Calculations on the ligand transfer F* + SiHCl(CH3)2 → Cl* + SiHF(CH3)2, which hands Cl to a top Al atom (originally bonded to 5 F) on α-AlF3(11-20) surface (1.39 nm² supercell) with r2SCAN+rVV10 yield a QTAIM charge of the reacting Al atom in the transition state of 2.63 e, a QTAIM charge of the reacting F atom in the transition state of -0.90 e, a QTAIM charge of the reacting Si atom in the transition state of 2.88 e and a QTAIM charge of the reacting Cl atom in the transition state of -0.76 e.